[TASK on r2SCAN geometries] monoclinic Ga2O3 (β phase, C2/m) with a substitutional Ta density of 6.3×10²⁰/cm³ (1.67% of the Ga lattice sites), neutral dopant in a periodic supercell, site coordinated by 6 O, undoped r2SCAN lattice parameters, without SOC (remark: not checked against measurements): Ω_cell × rms electron–dopant matrix element M_kk′ for k and k′ 0.56 Å⁻¹ apart at 0.92 eV from the band edge = 7 eV Å³
[TASK on r2SCAN geometries] hafnium-doped SnO2 (space group P42/mnm) with 4.17% of the tin substituted (1.1×10²¹ dopant atoms/cm³), periodically repeated neutral dopants, lattice constants fixed at the undoped r2SCAN values, no SOC (remark: not checked against measurements): Ω_cell × rms electron–dopant matrix element M_kk′ for k and k′ 0.65 Å⁻¹ apart at 1.50 eV from the band edge = 68 eV Å³
[r2SCAN meta-GGA] heavily bismuth-doped 3C-SiC (F-43m) with 0.926% carbon-site substitution (4.5×10²⁰ cm⁻³), periodically repeated neutral dopants, lattice constants fixed at the undoped r2SCAN values, no SOC (remark: not checked against measurements): Ω_cell × rms electron–dopant matrix element M_kk′ for k and k′ 1.44 Å⁻¹ apart at 0.00 eV from the band edge = 190 eV Å³
[HSE06 on r2SCAN geometries] heavily magnesium-doped ZnO (P63mc, 6.25% of the zinc replaced, 2.6×10²¹ dopant atoms/cm³), periodically repeated neutral dopants, lattice constants fixed at the undoped r2SCAN values, no SOC (remark: not checked against measurements): Ω_cell × rms electron–dopant matrix element M_kk′ for k and k′ 0.60 Å⁻¹ apart at 1.05 eV from the band edge = 23 eV Å³